First-principles data

crystal & case & theory & remark & E_t − E_v (+2/0), 4H-SiC [eV] & E_t − E_v (+1/0), 4H-SiC [eV] & E_t − E_v (0/-1), 4H-SiC [eV] & E_t − E_v (0/-2), 4H-SiC [eV] \\
\hline
interstitial oxygen near the 4H-SiC(1-100)/SiO2 interface & 1.8 Å into 4H-SiC from interface 2, bonded to 1 C + 1 Si at charge +2 and to 3 Si at charge -2 & TASK & one site in one model; one charge is only metastable; includes a wider rearrangement of the stack; the defect moves or rebonds away from this site; the same calculation in HSE06 missed its lab check & -0.79 & -0.88 & 4.68 & 3.32 \\